Relaxed structures from a DFT study of these cases, among others:
- the reaction HF(g) → HF(surface, split or whole) on a rearranged form of fluorinated α-Al2O3(1-102), with terminal F and bridging F, after adsorbing 0.8 HF per nm²
- the removal of one surface atom as AlF3(g) on a rearranged form of fluorinated α-Al2O3(1-102), with terminal F and bridging F, after adsorbing 0.8 HF per nm²
- the reaction HF(g) → HF(surface, split or whole) on a rearranged form of fluorinated α-Al2O3(1-102), with terminal F and bridging F, after adsorbing 1.6 HF per nm²
- the removal of one surface atom as AlF3(g) on a rearranged form of fluorinated α-Al2O3(1-102), with terminal F and bridging F, after adsorbing 1.6 HF per nm²
- the removal of one surface atom as H2O(g) on a rearranged form of fluorinated α-Al2O3(1-102), with terminal F and bridging F, after adsorbing 1.6 HF per nm²
- the reaction HF(g) → HF(surface, split or whole) on a rearranged form of fluorinated α-Al2O3(1-102), with terminal F and bridging F, after adsorbing 3.3 HF per nm²
- the removal of one surface atom as AlF3(g) on a rearranged form of fluorinated α-Al2O3(1-102), with terminal F and bridging F, after adsorbing 3.3 HF per nm²
- the removal of one surface atom as H2O(g) on a rearranged form of fluorinated α-Al2O3(1-102), with terminal F and bridging F, after adsorbing 3.3 HF per nm²

They can include metastable forms and reference structures, such as a clean host or a free molecule. Learned potentials proposed many of the starting structures, and made any amorphous part.

The surface at one coverage (Al60F48H8O70), relaxed in r2SCAN+rVV10 with the first 60 atoms held:
186
Lattice="10.7983 0 0 0.6738 11.2722 0 0 0 31" pbc="T T F"
F 8.85 0.266 2
F 0.411 1.904 2.001
F 4.666 2.52 2.001
F 7.025 4.159 2.001
F 0.482 4.775 2.001
F 2.84 6.413 2.001
F 7.095 7.029 2
F 9.453 8.667 2.001
F 2.911 9.284 2.001
F 5.269 10.922 2.001
F 1.98 0.335 3.452
F 6.678 0.714 3.452
F 8.594 2.59 3.452
F 2.493 2.968 3.452
F 4.409 4.844 3.452
F 9.107 5.222 3.452
F 11.023 7.099 3.452
F 4.922 7.477 3.452
F 6.838 9.353 3.452
F 0.738 9.731 3.452
Al 8.525 0.551 3.565
Al 0.829 1.789 3.566
Al 4.34 2.805 3.566
Al 7.442 4.043 3.565
Al 10.954 5.06 3.566
Al 3.258 6.297 3.566
Al 6.769 7.314 3.565
Al 9.871 8.552 3.565
Al 2.585 9.569 3.565
Al 5.686 10.806 3.566
O 10.213 0.896 4.395
O 4.372 1.134 4.395
O 6.029 3.15 4.395
O 10.986 3.389 4.395
O 1.844 5.405 4.395
O 6.802 5.643 4.395
O 8.458 7.659 4.395
O 2.617 7.898 4.395
O 4.273 9.914 4.395
O 9.231 10.152 4.395
Al 2.865 0.33 5.176
Al 6.187 1.45 5.176
Al 9.479 2.585 5.176
Al 2.002 3.704 5.176
Al 5.295 4.839 5.176
Al 8.616 5.959 5.176
Al 1.11 7.094 5.176
Al 4.431 8.213 5.176
Al 7.724 9.348 5.176
Al 11.045 10.468 5.176
O 8.004 1.367 5.489
O 1.796 1.802 5.488
O 3.819 3.622 5.489
O 8.411 4.057 5.489
O 10.433 5.876 5.489
O 4.226 6.311 5.488
O 6.248 8.13 5.489
O 10.84 8.565 5.488
O 2.063 10.385 5.489
O 6.655 10.82 5.489
O 5.486 1.72 6.848
O 1.301 3.98 6.847
O 5.917 4.412 6.842
O 10.09 2.16 6.858
O 7.93 6.239 6.852
O 1.728 6.677 6.852
O 3.727 8.487 6.86
O 8.335 8.916 6.851
O 10.342 10.748 6.858
O 4.152 11.163 6.855
Al 8.579 0.946 7.197
Al 1.108 2.056 7.196
Al 4.398 3.175 7.195
Al 7.729 4.304 7.193
Al 11.029 5.434 7.188
Al 3.545 6.547 7.189
Al 6.832 7.689 7.189
Al 10.148 8.816 7.19
Al 2.644 9.953 7.196
Al 5.968 11.065 7.198
O 7.093 0.079 7.881
O 1.215 0.335 7.876
O 2.908 2.337 7.894
O 7.848 2.608 7.912
O 9.54 4.613 7.923
O 3.646 4.842 7.864
O 5.345 6.859 7.913
O 10.286 7.12 7.928
O 1.153 9.119 7.932
O 6.084 9.356 7.931
Al 3.043 0.64 8.621
Al 6.336 1.777 8.617
Al 2.187 3.999 8.643
Al 5.456 5.117 8.598
Al 8.793 6.266 8.633
Al 1.312 7.409 8.617
Al 4.57 8.518 8.638
Al 7.873 9.672 8.629
Al 11.198 10.822 8.612
Al 9.669 2.909 8.655
O 4.844 0.521 8.999
O 9.441 0.995 9.007
O 0.681 2.802 9.002
O 5.258 3.215 8.97
O 7.286 5.066 8.969
O 1.11 5.488 8.962
O 3.111 7.287 9.017
O 7.71 7.742 8.974
O 9.692 9.572 8.984
O 3.515 9.973 9.011
O 2.297 0.844 10.234
O 6.943 1.268 10.237
O 4.77 5.356 10.221
O 2.771 3.583 10.329
O 9.439 5.893 10.343
O 0.963 10.368 10.345
O 8.942 3.226 10.354
O 0.625 7.683 10.356
O 5.177 8.107 10.367
O 7.192 9.904 10.377
Al 0.437 5.715 10.613
Al 6.978 7.931 10.617
Al 10.321 9.135 10.612
Al 5.493 0.279 10.72
Al 8.648 1.324 10.669
Al 1.423 2.318 10.69
Al 7.726 4.701 10.696
Al 3.788 6.712 10.679
Al 2.833 10.37 10.686
Al 4.633 3.602 10.767
F 4.672 1.815 11.31
O 10.617 1.611 11.409
O 6.396 3.733 11.407
O 7.267 6.363 11.394
O 0.51 4.128 11.462
O 2.199 6.07 11.453
O 8.865 8.383 11.477
O 2.941 8.663 11.47
O 9.579 10.874 11.46
O 4.692 10.555 11.572
H 6.691 2.936 11.86
Al 8.096 9.978 12.038
Al 11.323 11.203 12.015
Al 9.871 3.198 12.067
Al 8.899 6.637 12.069
Al 1.537 7.693 12.065
Al 4.678 8.737 12.119
Al 2.23 4.311 12.305
F 6.31 0.04 12.426
F 8.433 2.057 12.405
F 2.037 2.484 12.42
F 3.995 4.133 12.408
F 8.807 4.691 12.425
F 10.696 6.584 12.429
F 4.481 6.983 12.4
F 11.195 9.142 12.403
F 2.232 10.925 12.405
H 4.502 11.114 12.366
F 6.507 8.73 12.456
F 10.359 0.268 13.714
F 8.579 9.841 13.74
F 10.305 3.208 13.791
F 8.557 6.895 13.801
F 1.86 7.544 13.773
F 4.315 9.122 13.824
F 1.841 4.772 13.856
F 3.612 0.25 14.158
H 10.54 2.586 14.687
H 8.44 7.577 14.709
H 2.247 8.148 14.697
H 6.006 0.008 14.947
Al 3.597 10.255 15.064
F 8.602 0.428 15.435
F 10.532 9.721 15.367
Al 10.431 0.192 15.508
F 2.613 8.784 15.503
Al 8.708 9.979 15.545
F 2.072 11.124 15.453
F 10.722 1.931 15.613
F 8.319 8.238 15.621
O 6.949 10.607 15.589
H 6.117 10.335 16.069
F 4.621 10.161 16.407
F 8.981 10.069 17.329
F 10.938 11.25 17.302
H 9.977 10.661 17.461
